Calculated properties

DFT-r2SCAN run on luzonite-type Ga₀.₇₅Al₀.₂₅As, Cu at the Ga position, atomically ordered alloy (remark: this charge state isn't settled) finished: distance from the Cu atom to its nearest neighbour, As (charge 0) = 2.36 Å, displacement of the Cu atom from the lattice site (charge 0) = 0.09 Å